{"formula": "AgVTeO5", "sg": "P21/c", "case": "(010) surface, ending in Ag (out of AgO) over O (out of AgO), O, V, O, Te, O and O", "xc": "r2SCAN", "computed surface bandgap E_g [eV]": 2.53}
{"formula": "sarcopside-type Ni3P2O8 (101)", "sg": "P2_1/c, no. 14", "case": "terminated by 2 O, with P beneath", "xc": "r2SCAN+U", "computed surface bandgap E_g [eV]": 2.25}
{"formula": "layered perovskite TiYNaO4 (211)", "sg": "Pbcm, no. 57", "case": "Na2O-terminated, with 2 O beneath", "xc": "r2SCAN", "computed surface bandgap E_g [eV]": 2.72}
{"formula": "FeNa2KO3 (001)", "sg": "Pnma, no. 62", "case": "terminated by 2 Na, with O beneath", "xc": "r2SCAN+U", "computed surface bandgap E_g [eV]": 2.13}
{"formula": "InO (001)", "sg": "I4/mmm, no. 139", "case": "In-terminated, with 2 O beneath", "xc": "r2SCAN", "computed surface bandgap E_g [eV]": 0.52}
{"formula": "MnCsHP3O10 (100)", "sg": "C2, no. 5", "case": "terminated by a half layer of O, with P, O, a half layer of O and O beneath", "xc": "r2SCAN+U", "computed surface bandgap E_g [eV]": 1.21}
{"formula": "GaYSr2Te5 (010)", "sg": "Cmc2_1, no. 36", "case": "terminated by a half layer of Te, with Te beneath", "xc": "r2SCAN+rVV10", "computed surface bandgap E_g [eV]": 0.14}
{"formula": "ZnNa2S2 (010)", "sg": "Ibam, no. 72", "case": "Na-terminated, with S beneath", "xc": "r2SCAN", "computed surface bandgap E_g [eV]": 3.10}
{"formula": "TeF4 (103)", "sg": "P2_12_12_1, no. 19", "case": "terminated by a half layer of F, with F (out of TeF3), a half layer of Te2F2, TeF2 (out of TeF3), 2 F, 2 F, a half layer of F and 2 F beneath", "xc": "r2SCAN+rVV10", "computed surface bandgap E_g [eV]": 4.96}
{"formula": "Ti2In2O7 (111)", "sg": "C2/m, no. 12", "case": "O-terminated, with O and In beneath", "xc": "r2SCAN", "computed surface bandgap E_g [eV]": 3.45}
{"formula": "WSr3O6 (110)", "sg": "C2/m, no. 12", "case": "terminated by a half layer of Sr, with O beneath", "xc": "r2SCAN", "computed surface bandgap E_g [eV]": 3.01}
{"formula": "tetragonal WO3 (102)", "sg": "P4/ncc, no. 130", "case": "O-terminated, with O and W beneath", "xc": "r2SCAN", "computed surface bandgap E_g [eV]": 1.53}